Computed values

| Crystal | Symmetry | System | Method | Remark | Surface energy [J/m2] |
|---|---|---|---|---|---|
| RbKS | Pnma | (110) surface, 10.6 Å film | rVV10 | doubtful: it includes the strain energy of another functional's geometry | 0.42 |
| CuAlSSe | Cc | (010) surface, 7.6 Å film | PET-OMat-S (machine-learned potential) | - | 0.42 |
| V7Co | I4/mmm | (100) surface, 6.2 Å film | MACE-MPA-0 (machine-learned potential) | - | 2.43 |
| hexagonal InZnMg | P-6m2 | (11-20) surface plane, 6.9 Å film | DFT-PBEsol | - | 0.70 |